First-principles data

| formula | system | theory | remark | core-level Ta 4f7/2 binding-energy shift (relative to Ta bonded to 5 N in gaseous Ta(NMe2)5) [eV] | initial-state part of the Ta 4f7/2 shift (relative to Ta bonded to 5 N in gaseous Ta(NMe2)5) [eV] | final-state (screening) part of the Ta 4f7/2 shift (relative to Ta bonded to 5 N in gaseous Ta(NMe2)5) [eV] |
|---|---|---|---|---|---|---|
| α-cristobalite SiO2(101) slab with single (Q3) silanols at a coverage of 4.9 nm⁻² | Ta atom (in C8H24N4O3Ta; bonded to 4 N and O, and to O of the surface) of the adsorbed product of the step O-Ta(NMe2)4* + O3 → O-Ta(NMe2)3(NMeCH2-OOOH)* (earlier: Ta(NMe2)5 binds at O-H and loses NMe2 as HNMe2), coverage 0.61 per nm² | r2SCAN ΔSCF on r2SCAN+rVV10 geometries | not checked against measurements; the product may have lower forms; less sure for a transition metal in a compound | 1.23 | 1.73 | -0.50 |